Computed values

## c-boron monoarsenide, Sn dopant on an As site, 1 in 27
optB88-vdW results
remark: doubtful
cell spin magnetic moment: 0.001 μB
largest local spin magnetic moment μ_spin: 0.000 μB

## MgCd2ZnSe4 (magnesium cadmium zinc selenide) in R3m, As dopant on a Se site (next to 3 Cd and 1 Mg), 25% As
DFT (PBEsol) results
remark: doubtful
cell spin magnetic moment: 0.184 μB
largest local spin magnetic moment μ_spin: 0.074 μB

## Cr2O3 (chromic oxide) in R-3c, neutral O self-interstitial, 40-atom cell
PW91 results
cell spin magnetic moment: 0.000 μB
largest local spin magnetic moment μ_spin: 2.589 μB

## zinc-blende germanium carbide in F-43m, neutral vacant C site, 32-atom cell
DFT (PBEsol) results
remark: doubtful: the moment doesn't fit the electron count, so bands are partly filled on this k-mesh
cell spin magnetic moment: 0.667 μB
largest local spin magnetic moment μ_spin: 0.032 μB

## ZnIn2Se4 (zinc indium selenide) in I-4, neutral vacant In site (site 2 of 2), under -1% of biaxial strain in the (001) plane, 35-atom cell
PBEsol+D3(BJ) results
cell spin magnetic moment: 0.998 μB
largest local spin magnetic moment μ_spin: 0.130 μB

## BaSrTi2O6 (BST 50/50) in Amm2, In dopant on a Ti site, 1 in 6
DFT (PBEsol) results
remark: doubtful
cell spin magnetic moment: 0.299 μB
largest local spin magnetic moment μ_spin: 0.028 μB

## W3MoO12 (tungsten molybdenum oxide) in P4, N dopant on an O site (site 6 of 6), 1 in 24
DFT (PBEsol) results
cell spin magnetic moment: 1 μB

## La2GaAlO6 in R-3, Ba substituting for La, 1 in 6
DFT (PBE) results
remark: doubtful
cell spin magnetic moment: 0.997 μB
largest local spin magnetic moment μ_spin: 0.138 μB

## FeBr3 (ferric bromide) in R-3, neutral vacant Fe site, under -2.4% of biaxial strain in the (0001) plane, 32-atom cell
rVV10 results
remark: doubtful
cell spin magnetic moment: 2 μB
largest local spin magnetic moment μ_spin: 2.561 μB

## Al4P3As in Amm2, neutral Al antisite on the As site, under -1% of biaxial strain in the (001) plane, 32-atom cell
BLYP results
remark: doubtful
cell spin magnetic moment: 0.462 μB
largest local spin magnetic moment μ_spin: 0.141 μB

## InGaS2 (indium gallium sulfide) in P-6m2, Cd dopant on an In site, 1 in 8
PBE0 results
remark: doubtful
cell spin magnetic moment: 0.500 μB
largest local spin magnetic moment μ_spin: 0.070 μB

## Li5SbO5 in C2/m, neutral vacant Li site (site 1 of 3), 44-atom cell
DFT (PBEsol) results
remark: doubtful: the moment doesn't fit the electron count, so bands are partly filled on this k-mesh
cell spin magnetic moment: 0.889 μB
largest local spin magnetic moment μ_spin: 0.089 μB